[WC] α-B [R-3m, rhombohedral], (10-11) facet, 4.0 Å thick film (remark: doubtful: it includes the strain energy of another functional's geometry): specific surface energy = 2.45 J/m²
[optPBE-vdW] SrCu2As2 [P4/nmm], (100) surface, 10.6 Å film (remark: doubtful: it includes the strain energy of another functional's geometry): specific surface energy = 0.78 J/m²
[hybrid DFT (HSE06)] In3Al2P5 [C2/m, monoclinic], (110) facet, 14.1 Å thick film (remark: doubtful: it includes the strain energy of another functional's geometry): specific surface energy = 0.60 J/m²
[DFT (PBEsol)] Mn8Si [I4/mmm, tetragonal], (110) facet, 10.4 Å thick film (remark: doubtful): specific surface energy = 3.33 J/m²